Relaxed structures from a DFT study of the reaction Bi (adatom) + P (top layer) → Bi (top layer) + P (adatom) (incorporation of an adatom) on clean InP(110)

They can include metastable forms and reference structures, such as a clean host or a free molecule. Learned potentials proposed many of the starting structures, and made any amorphous part.

A slab (BiH12In30P30, net moment 1 μB), relaxed in r2SCAN+rVV10 with the first 24 atoms held:
73
Lattice="12.4857 0 0 0 11.7716 0 0 0 25" pbc="T T F"
H 0 1.01 6
H 4.162 1.01 6
H 8.324 1.01 6
H 0 6.896 6
H 4.162 6.896 6
H 8.324 6.896 6
H 2.081 3.589 6.261
H 6.243 3.589 6.261
H 10.405 3.589 6.261
H 2.081 9.475 6.261
H 6.243 9.475 6.261
H 10.405 9.475 6.261
In 0 0 7.429
In 4.162 0 7.429
In 8.324 0 7.429
P 2.081 4.414 7.429
P 6.243 4.414 7.429
P 10.405 4.414 7.429
In 0 5.886 7.429
In 4.162 5.886 7.429
In 8.324 5.886 7.429
P 2.081 10.3 7.429
P 6.243 10.3 7.429
P 10.405 10.3 7.429
P 0.007 1.392 9.535
P 4.154 1.394 9.531
P 8.324 1.398 9.524
In 2.081 2.876 9.495
In 6.239 2.862 9.48
In 10.411 2.862 9.473
P 0.007 7.267 9.538
P 4.157 7.26 9.55
P 8.324 7.288 9.515
In 6.231 8.743 9.473
In 10.417 8.743 9.468
In 2.082 8.75 9.482
In 8.341 5.785 11.542
In 8.324 11.66 11.55
P 2.076 4.298 11.636
P 6.257 4.318 11.592
P 10.411 4.305 11.582
In 0.002 5.789 11.597
In 4.155 5.77 11.61
P 2.067 10.183 11.604
P 6.228 10.205 11.567
P 10.413 10.2 11.563
In 0.001 11.694 11.596
In 4.142 11.678 11.578
P 4.188 1.412 13.64
P 8.356 1.351 13.636
P 8.302 7.306 13.575
P 12.482 1.419 13.683
In 6.318 2.864 13.71
In 10.381 2.892 13.737
P 4.174 7.288 13.665
P 12.458 7.269 13.682
In 6.235 8.793 13.721
In 10.396 8.769 13.702
In 2.102 2.89 13.81
In 2.071 8.746 13.761
In 4.173 11.302 15.304
In 8.326 11.256 15.321
In 12.478 11.268 15.311
In 12.269 5.469 15.446
In 8.328 5.715 15.51
In 4.105 5.812 15.705
P 10.202 4.14 15.966
P 6.236 10.029 15.967
P 10.406 10.002 15.954
P 2.091 10.053 15.969
P 5.771 3.656 16.091
Bi 2.022 4.072 16.509
P 6.339 5.528 17.011

A slab (BiH12In30P30, net moment 1 μB), relaxed in r2SCAN+rVV10 with the first 24 atoms held:
73
Lattice="12.4857 0 0 0 11.7716 0 0 0 25" pbc="T T F"
H 0 1.01 6
H 4.162 1.01 6
H 8.324 1.01 6
H 0 6.896 6
H 4.162 6.896 6
H 8.324 6.896 6
H 2.081 3.589 6.261
H 6.243 3.589 6.261
H 10.405 3.589 6.261
H 2.081 9.475 6.261
H 6.243 9.475 6.261
H 10.405 9.475 6.261
In 0 0 7.429
In 4.162 0 7.429
In 8.324 0 7.429
P 2.081 4.414 7.429
P 6.243 4.414 7.429
P 10.405 4.414 7.429
In 0 5.886 7.429
In 4.162 5.886 7.429
In 8.324 5.886 7.429
P 2.081 10.3 7.429
P 6.243 10.3 7.429
P 10.405 10.3 7.429
P 4.168 1.395 9.526
P 8.324 1.389 9.539
P 12.479 1.395 9.526
In 2.081 2.859 9.48
In 6.248 2.87 9.483
In 10.399 2.87 9.483
P 4.165 7.277 9.532
P 8.324 7.266 9.536
P 12.482 7.277 9.532
In 2.081 8.746 9.474
In 6.253 8.748 9.476
In 10.395 8.748 9.476
P 2.081 4.324 11.588
P 6.249 4.306 11.601
P 10.399 4.306 11.601
In 4.178 5.785 11.578
In 8.324 5.794 11.597
In 12.469 5.785 11.578
P 2.081 10.207 11.568
P 6.269 10.182 11.592
P 10.379 10.182 11.592
In 4.187 11.653 11.551
In 8.324 11.714 11.619
In 12.461 11.653 11.551
P 4.178 1.376 13.615
P 12.469 1.376 13.615
P 0.021 7.285 13.634
P 4.141 7.284 13.634
P 8.324 1.458 13.71
In 2.081 2.845 13.675
P 8.324 7.26 13.696
In 6.242 8.744 13.742
In 10.406 8.744 13.742
In 2.081 8.786 13.718
In 6.204 2.92 13.784
In 10.444 2.92 13.784
In 4.164 11.282 15.303
In 8.324 11.286 15.315
In 12.484 11.282 15.303
In 8.323 5.377 15.392
In 0.035 5.734 15.628
In 4.126 5.734 15.629
P 6.148 4.217 16.01
P 10.499 4.217 16.01
P 2.081 10.043 15.96
P 6.241 10.035 15.96
P 10.406 10.035 15.96
Bi 2.076 3.137 16.572
P 2.081 5.704 17.168

A slab (BiH12In30P30, net moment 1 μB), relaxed in r2SCAN+rVV10 with the first 24 atoms held:
73
Lattice="12.4857 0 0 0 11.7716 0 0 0 25" pbc="T T F"
H 0 1.01 6
H 4.162 1.01 6
H 8.324 1.01 6
H 0 6.896 6
H 4.162 6.896 6
H 8.324 6.896 6
H 2.081 3.589 6.261
H 6.243 3.589 6.261
H 10.405 3.589 6.261
H 2.081 9.475 6.261
H 6.243 9.475 6.261
H 10.405 9.475 6.261
In 0 0 7.429
In 4.162 0 7.429
In 8.324 0 7.429
P 2.081 4.414 7.429
P 6.243 4.414 7.429
P 10.405 4.414 7.429
In 0 5.886 7.429
In 4.162 5.886 7.429
In 8.324 5.886 7.429
P 2.081 10.3 7.429
P 6.243 10.3 7.429
P 10.405 10.3 7.429
P 4.159 1.405 9.518
P 8.331 1.392 9.53
P 12.483 1.388 9.537
In 2.071 2.874 9.497
In 6.249 2.86 9.468
In 10.408 2.872 9.483
P -0.001 7.268 9.541
P 4.157 7.269 9.537
P 8.33 7.278 9.528
In 2.078 8.743 9.473
In 6.243 8.74 9.471
In 10.41 8.752 9.483
In 4.183 11.672 11.544
P 2.059 4.295 11.636
P 6.254 4.313 11.566
P 10.396 4.304 11.605
In 4.157 5.758 11.571
In 8.326 5.808 11.584
In 12.471 5.798 11.609
P 2.092 10.212 11.571
P 6.255 10.196 11.57
P 10.4 10.185 11.605
In 8.333 11.682 11.579
In 12.472 11.668 11.586
P 4.161 1.395 13.592
P 4.201 7.246 13.642
P 8.303 1.391 13.665
P 12.474 1.366 13.67
In 6.233 2.887 13.707
P 0.017 7.33 13.663
P 8.311 7.306 13.665
In 2.166 8.764 13.685
In 6.221 8.789 13.723
In 2.077 2.858 13.803
In 10.402 2.866 13.759
In 10.396 8.781 13.783
In 8.319 5.389 15.288
In 8.193 11.289 15.339
In 4.257 5.461 15.415
In 12.402 5.513 15.395
In 12.254 11.356 15.431
In 4.264 11.62 15.574
P 6.289 4.115 15.954
P 10.372 4.164 15.965
P 1.645 9.723 16.01
P 6.13 10.012 15.978
P 10.234 10.033 16.037
Bi 2.067 4.023 16.496
P 2.172 11.611 16.941

A slab (BiH12In30P30, net moment 1 μB), relaxed in r2SCAN+rVV10 with the first 24 atoms held:
73
Lattice="12.4857 0 0 0 11.7716 0 0 0 25" pbc="T T F"
H 0 1.01 6
H 4.162 1.01 6
H 8.324 1.01 6
H 0 6.896 6
H 4.162 6.896 6
H 8.324 6.896 6
H 2.081 3.589 6.261
H 6.243 3.589 6.261
H 10.405 3.589 6.261
H 2.081 9.475 6.261
H 6.243 9.475 6.261
H 10.405 9.475 6.261
In 0 0 7.429
In 4.162 0 7.429
In 8.324 0 7.429
P 2.081 4.414 7.429
P 6.243 4.414 7.429
P 10.405 4.414 7.429
In 0 5.886 7.429
In 4.162 5.886 7.429
In 8.324 5.886 7.429
P 2.081 10.3 7.429
P 6.243 10.3 7.429
P 10.405 10.3 7.429
In 10.407 2.848 9.445
P 0.01 1.385 9.532
P 8.317 1.386 9.527
In 2.091 2.874 9.501
In 6.233 2.869 9.487
P 0.011 7.283 9.531
P 4.158 7.271 9.535
P 8.314 7.291 9.522
In 6.228 8.749 9.476
In 10.408 8.741 9.474
In 2.09 8.751 9.481
P 4.16 1.371 9.554
P 10.404 4.412 11.474
In 0.024 11.593 11.532
In 8.299 11.597 11.529
P 2.104 4.354 11.617
P 6.223 4.355 11.586
In 0.03 5.841 11.61
In 8.293 5.846 11.591
In 4.166 5.876 11.649
P 2.088 10.116 11.639
P 6.235 10.125 11.623
P 10.403 10.144 11.603
In 4.16 11.624 11.595
In 10.396 2.766 13.383
P 0.015 1.382 13.51
P 8.291 1.384 13.504
P 4.156 1.373 13.64
In 2.082 2.843 13.703
In 6.222 2.845 13.669
P 8.352 7.246 13.757
P 12.456 7.233 13.775
P 4.178 7.373 13.765
In 10.409 8.812 13.83
In 2.023 8.824 13.92
In 6.314 8.85 13.901
In 8.207 5.258 15.302
In 0.025 5.322 15.436
In 4.247 5.47 15.398
In 4.172 11.328 15.414
In 12.328 11.644 15.536
In 8.495 11.691 15.56
P 10.355 3.906 15.732
P 6.206 4.01 15.978
P 10.402 10.09 16.01
P 1.982 10.267 16.041
P 6.364 10.273 16.034
Bi 2.167 3.86 16.491
P 10.377 1.91 16.629

A slab (BiH12In30P30, net moment 1 μB), relaxed in r2SCAN+rVV10 with the first 24 atoms held:
73
Lattice="12.4857 0 0 0 11.7716 0 0 0 25" pbc="T T F"
H 0 1.01 6
H 4.162 1.01 6
H 8.324 1.01 6
H 0 6.896 6
H 4.162 6.896 6
H 8.324 6.896 6
H 2.081 3.589 6.261
H 6.243 3.589 6.261
H 10.405 3.589 6.261
H 2.081 9.475 6.261
H 6.243 9.475 6.261
H 10.405 9.475 6.261
In 0 0 7.429
In 4.162 0 7.429
In 8.324 0 7.429
P 2.081 4.414 7.429
P 6.243 4.414 7.429
P 10.405 4.414 7.429
In 0 5.886 7.429
In 4.162 5.886 7.429
In 8.324 5.886 7.429
P 2.081 10.3 7.429
P 6.243 10.3 7.429
P 10.405 10.3 7.429
In 2.081 8.73 9.446
P 4.171 1.406 9.524
P 8.323 1.394 9.531
P 12.477 1.407 9.524
In 2.081 2.864 9.487
In 6.252 2.87 9.481
In 10.395 2.87 9.481
P 4.168 7.263 9.539
P 8.324 7.254 9.549
P 12.48 7.263 9.539
In 6.252 8.749 9.484
In 10.396 8.749 9.483
P 2.081 10.297 11.473
P 6.251 4.242 11.634
P 10.395 4.242 11.633
P 2.081 4.258 11.633
In 4.185 5.715 11.557
In 8.323 5.745 11.594
In 12.462 5.714 11.556
P 6.272 10.234 11.578
P 10.376 10.234 11.578
In 4.203 11.719 11.584
In 12.445 11.719 11.584
In 8.324 11.769 11.64
In 2.08 8.681 13.409
P 4.176 7.28 13.539
P 12.47 7.28 13.534
P 8.323 7.26 13.641
P 0.005 1.343 13.742
P 4.155 1.34 13.743
In 6.258 8.729 13.665
In 10.389 8.73 13.664
P 8.326 1.479 13.77
In 2.081 2.879 13.833
In 6.186 2.955 13.909
In 10.465 2.96 13.911
In 4.28 11.15 15.327
In 12.359 11.153 15.325
In 8.321 11.266 15.313
In 8.327 5.44 15.409
In 0.104 5.881 15.642
In 4.066 5.861 15.633
P 2.075 9.839 15.754
P 6.158 4.388 16.034
P 10.499 4.397 16.035
P 6.312 9.896 15.976
P 10.33 9.896 15.975
Bi 2.079 3.996 16.492
P 2.075 7.86 16.698

A slab (BiH12In30P30, net moment 1 μB), relaxed in r2SCAN+rVV10 with the first 24 atoms held:
73
Lattice="12.4857 0 0 0 11.7716 0 0 0 25" pbc="T T F"
H 0 1.01 6
H 4.162 1.01 6
H 8.324 1.01 6
H 0 6.896 6
H 4.162 6.896 6
H 8.324 6.896 6
H 2.081 3.589 6.261
H 6.243 3.589 6.261
H 10.405 3.589 6.261
H 2.081 9.475 6.261
H 6.243 9.475 6.261
H 10.405 9.475 6.261
In 0 0 7.429
In 4.162 0 7.429
In 8.324 0 7.429
P 2.081 4.414 7.429
P 6.243 4.414 7.429
P 10.405 4.414 7.429
In 0 5.886 7.429
In 4.162 5.886 7.429
In 8.324 5.886 7.429
P 2.081 10.3 7.429
P 6.243 10.3 7.429
P 10.405 10.3 7.429
P 0.006 1.392 9.534
P 4.154 1.393 9.533
P 8.323 1.396 9.525
In 2.08 2.877 9.497
In 6.238 2.86 9.475
In 10.41 2.861 9.473
P 0.01 7.266 9.54
P 4.156 7.26 9.549
P 8.325 7.291 9.513
In 6.229 8.745 9.475
In 10.419 8.742 9.467
In 2.084 8.752 9.484
In 8.343 5.788 11.538
In 8.323 11.653 11.548
P 2.076 4.294 11.642
P 6.257 4.324 11.577
P 10.411 4.305 11.582
In 0.003 5.786 11.598
In 4.151 5.772 11.611
P 2.069 10.187 11.605
P 6.224 10.201 11.574
P 10.414 10.197 11.562
In 0.001 11.694 11.595
In 4.143 11.686 11.588
P 8.367 1.344 13.634
P 8.298 7.299 13.577
P 0.002 1.418 13.681
P 4.2 1.426 13.651
In 6.342 2.868 13.686
In 10.388 2.889 13.736
P 4.165 7.282 13.667
P 12.454 7.271 13.681
In 6.23 8.783 13.728
In 10.39 8.767 13.701
In 2.104 2.895 13.827
In 2.069 8.748 13.76
In 4.176 11.304 15.302
In 8.325 11.252 15.323
In 12.477 11.267 15.309
In 12.254 5.481 15.451
In 8.332 5.7 15.507
In 4.071 5.784 15.69
P 5.792 3.747 16.031
P 10.202 4.13 15.968
P 6.235 10.027 15.97
P 10.406 10 15.953
P 2.092 10.057 15.967
Bi 1.984 4.075 16.53
P 6.34 5.599 17.002

A slab (BiH12In30P30, net moment 1 μB), relaxed in r2SCAN+rVV10 with the first 24 atoms held:
73
Lattice="12.4857 0 0 0 11.7716 0 0 0 25" pbc="T T F"
H 0 1.01 6
H 4.162 1.01 6
H 8.324 1.01 6
H 0 6.896 6
H 4.162 6.896 6
H 8.324 6.896 6
H 2.081 3.589 6.261
H 6.243 3.589 6.261
H 10.405 3.589 6.261
H 2.081 9.475 6.261
H 6.243 9.475 6.261
H 10.405 9.475 6.261
In 0 0 7.429
In 4.162 0 7.429
In 8.324 0 7.429
P 2.081 4.414 7.429
P 6.243 4.414 7.429
P 10.405 4.414 7.429
In 0 5.886 7.429
In 4.162 5.886 7.429
In 8.324 5.886 7.429
P 2.081 10.3 7.429
P 6.243 10.3 7.429
P 10.405 10.3 7.429
P 0.008 1.393 9.533
P 4.156 1.392 9.534
P 8.324 1.396 9.525
In 2.082 2.877 9.498
In 6.238 2.861 9.473
In 10.41 2.86 9.474
P 0.006 7.26 9.549
P 4.152 7.266 9.54
P 8.323 7.291 9.513
In 6.228 8.742 9.466
In 10.419 8.745 9.475
In 2.078 8.752 9.484
In 8.304 5.789 11.538
In 8.325 11.651 11.547
P 2.085 4.294 11.644
P 6.237 4.305 11.582
P 10.39 4.325 11.576
In 0.011 5.772 11.612
In 4.158 5.786 11.599
P 2.093 10.187 11.605
P 6.234 10.196 11.562
P 10.424 10.2 11.575
In 0.019 11.686 11.59
In 4.162 11.694 11.595
P 8.28 1.343 13.632
P 8.349 7.298 13.579
P 4.16 1.417 13.681
P 12.448 1.429 13.652
In 6.259 2.889 13.736
In 10.304 2.868 13.682
P 4.194 7.271 13.682
P 12.484 7.282 13.668
In 6.258 8.767 13.702
In 10.418 8.781 13.73
In 2.059 2.897 13.831
In 2.093 8.748 13.762
In 4.171 11.268 15.309
In 8.323 11.252 15.322
In 12.471 11.306 15.302
In 4.396 5.483 15.454
In 8.316 5.697 15.507
In 0.099 5.778 15.687
P 10.854 3.763 16.021
P 6.446 4.128 15.969
P 6.242 10.001 15.954
P 10.413 10.027 15.97
P 2.07 10.059 15.967
Bi 2.186 4.074 16.536
P 10.307 5.611 17.003
